Simulation summary

formula & symmetry & system & functional & remark & result \\
\hline
PdTiZr & P4/nmm & under biaxial strain of -1.6% in the (001) plane & optPBE-vdW & - & density of states within about 0.2 eV of the Fermi level 0.979 states/eV per atom; energy relative to the unstrained cell 2.277 meV/atom; mean in-plane stress, positive in tension -0.538 GPa \\
Al₃PdZr₃Si₂ & P6̄2m & - & DFT (PBEsol) & - & density of states within about 0.2 eV of the Fermi level 0.672 states/eV per atom; shear modulus (Hill average) 61.75 GPa; Young's modulus (Hill average) 161.8 GPa; elastic constant C11 197.9 GPa; elastic constant C12 106.1 GPa; elastic constant C13 115.2 GPa \\
CaSn2Sb & P4/mmm & - & DFT-LDA & - & density of states within about 0.2 eV of the Fermi level 0.493 states/eV per atom \\
AlZrSr₂O₆ & Fm3̄m & - & HSE12+SOC & - & density of states within about 0.2 eV of the Fermi level 0.341 states/eV per atom \\
Co₂ZrP₂ & P3̄m1 & P = 1.5 GPa & DFT-LDA & - & density of states within about 0.2 eV of the Fermi level 0.808 states/eV per atom \\
AuRbS & P6̄m2 & - & DFT-LDA & - & density of states within about 0.2 eV of the Fermi level 0.061 states/eV per atom \\
Al₅CuY & P4/mmm & - & HSE06 hybrid DFT & - & density of states within about 0.2 eV of the Fermi level 0.278 states/eV per atom \\
ZrTi2PtO & I4/mcm & - & HSE06 hybrid DFT & - & density of states within about 0.2 eV of the Fermi level 0.536 states/eV per atom \\
In₅N₂P₂As & R3m & - & r²SCAN+SOC & - & density of states within about 0.2 eV of the Fermi level 0.070 states/eV per atom \\
Zr₃NbC₂N₂ & Cmmm & at the lattice parameters of HfZr₃C₂N₂ & r²SCAN+SOC & - & density of states within about 0.2 eV of the Fermi level 0.321 states/eV per atom \\
beta-Ni₄Mo & - & under biaxial strain of +3% in the (001) plane & r2SCAN meta-GGA & - & density of states within about 0.2 eV of the Fermi level 0.923 states/eV per atom; energy relative to the unstrained cell 14.40 meV/atom; mean in-plane stress, positive in tension 6.579 GPa \\
GaRhCuTi & I4̄m2 & at the lattice parameters of TiIrRhGa & r²SCAN+SOC & - & density of states within about 0.2 eV of the Fermi level 0.885 states/eV per atom; mean Fermi velocity 1.960 10⁵ m/s \\
MnBa₂O₂Cl₂ & I4/mmm & - & PBEsol+SOC & not the ground state & density of states within about 0.2 eV of the Fermi level 0.280 states/eV per atom; largest spin moment on one atom 4.171 μB; largest orbital moment on one atom, in size 0.007 μB \\
Al₂Os₂YB & P4/mmm & - & r2SCAN meta-GGA & - & density of states within about 0.2 eV of the Fermi level 0.354 states/eV per atom; shear modulus (Hill average) 105.6 GPa; Young's modulus (Hill average) 263.1 GPa; elastic constant C11 422.9 GPa; elastic constant C12 98.98 GPa; elastic constant C13 64.67 GPa \\
NbTiSi₄ & F222 & - & HSE12s & - & density of states within about 0.2 eV of the Fermi level 0.209 states/eV per atom \\
Ga₄V₂Ti & I4/mmm & - & r2SCAN meta-GGA & - & density of states within about 0.2 eV of the Fermi level 0.376 states/eV per atom \\